With r²SCAN on r²SCAN+rVV10 geometries, we obtain for an O atom (bonded to H and C; donating an H bond to O) of intact adsorbed hexafluoroacetylacetone (enol) on aminated monoclinic HfO2(001), with 3.8 bridging NH2 and 3.8 bridging OH per nm² (coverage 0.95 per nm²) (remark: the surface is metastable, as it has a lower form; at best metastable, as a reacted form is lower; a bond of the surface opens) a Bader charge of O (ground state) of -1.21 e, a Bader charge of O (with the core hole, counting its charge) of -0.72 e and an adsorbate's gain of Bader electrons with the core hole (which overstates the charge transfer) of 0.16.
With r²SCAN, we obtain for H at an interstitial site next to La on the Al site in alpha-alumina (charge +1, atom: O with 1 H at 0.99 Å, 3 Al at 1.93 to 2.15 Å and 1 La at 2.59 Å, 1.0 Å from the defect) a Bader charge of O (ground state) of -1.55 e and a change in the Bader charge of O (from the perfect crystal) of 0.12 e.
With r²SCAN on r²SCAN+rVV10 geometries, we obtain for a surface O atom (bonded to Si, and to Bi of the adsorbate; 0.4 Å below the adsorbate-free surface's top heavy atom) beside the adsorbed product of the step O-BiCl2* + Sb(SiMe3)3 → O-BiCl(Sb(SiMe3)2)* + SiMe3Cl (earlier: BiCl3 binds at O-H and loses Cl as HCl) on α-cristobalite SiO2 (101) with silanol number αOH = 4.9 nm⁻² (single silanols) (coverage 0.61 per nm²) (remark: the product may have lower forms; less sure, as electrons probably drifted into a level that the hole pulls down) a Bader charge of O (with the core hole, counting its charge) of -0.85 e.
Calculations on N on O's site next to Zr on La's site in hexagonal La2O3 in P-3m1 (charge -2, on the O site with 6 La at 2.73 Å) with r²SCAN yield a Bader charge of O (mean over 2 atoms 2.3 Å from the defect's centre) of -1.38 e, a Bader charge of La (mean over 2 atoms 2.9 Å from the defect's centre) of 1.95 e, a Bader charge of La (mean over 2 atoms 3.1 Å from the defect's centre) of 2.07 e, a Bader charge of O (mean over 2 atoms 3.3 Å from the defect's centre) of -1.40 e, a Bader charge of O (mean over 2 atoms 3.5 Å from the defect's centre, the lower in value of 2 sorts there) of -1.43 e and a Bader charge of O (one atom 3.5 Å from the defect's centre, the higher in value of 2 sorts there) of -1.37 e.